Simulation summary

Within HSE06, interstitial O near the interface of SiO2 on 4H-SiC(11-20) (0.0 Å into the amorphous SiO2 from interface 1, bonded to 3 Si at charge +2, bonded to 2 Si at charge -2) (remark: one site in one model; the defect moves or rebonds away from this site; its depth differs with its charge) is found to have a total spin moment in charge state +2 of 0.00 μ_B, a closest-neighbor bond length of the O atom, to Si, charge state +2 of 1.746 Å and a partial charge of the oxygen atom from intrinsic atomic orbitals, charge state +2 of -0.80 e.